Computed values

Br/Cu(111) with 1.5 Br atoms nm⁻² adsorbed on the originally clean surface, cell area 0.66 nm² / r²SCAN+rVV10 (remark: from a provisional projection) / mean Br-Cu ICOHP (added Br bonded to 3 Cu, in an fcc hollow) -1.17 eV / mean Br-Cu bond order ICOBI (added Br bonded to 3 Cu, in an fcc hollow) 0.17